crystal; symmetry; case; theory; remark; result
Zr5TaAsN5; Cm; close pair; r²SCAN; -; "near-Fermi-level density of states (DOS, window half-width ≈ 0.4 eV) 0.326 states/eV per atom; E_int of the pair (< 0 for attraction) -1.270 eV"
tetragonal Co2Sc2GeSi; P4mm; -; r2SCAN+rVV10; -; near-Fermi-level density of states (DOS, window half-width ≈ 0.4 eV) 0.600 states/eV per atom
CaMgSe2; Amm2; -; PET-MAD-S 1.6 (machine-learned potential); -; average volume per atom 28.2 Å^3/atom
orthorhombic WCrO4 (tungsten chromium oxide); Cmmm; (010) surface, 6.7 Å thick film; HSE03; not the ground state; magnetic moment 0.67 μ_B/atom
monoclinic Ni4ZnO5 (nickel zinc oxide); C2/m; neutral antisite zinc on the nickel sublattice (Zn_Ni) (site 1 of 2), 30-site supercell; AK13; not the ground state; "net spin magnetisation per cell 22 μB; maximum spin magnetic moment on a single atom 1.678 μB"
monoclinic La4Co2Zn2Cd intermetallic; P2/m; -; r²SCAN; -; "ρ_calc 7.031 g/cm^3; average nearest-neighbour interatomic distance 2.746 Å; cell parameter a 7.400 Å; cell length b 3.862 Å; c lattice constant 7.974 Å; angle β between the conventional lattice vectors a and c 108.2 degrees"
orthorhombic HfCoSi (hafnium cobalt silicide); Pnma; (001) surface, 10.5 Å thick film; GGA-PBEsol; -; E_surf 2.94 J/m2
AgAu3Cd2O8; P-1; -; WC; doubtful: it includes the strain energy of another functional's geometry; formation energy per atom -0.45 eV/atom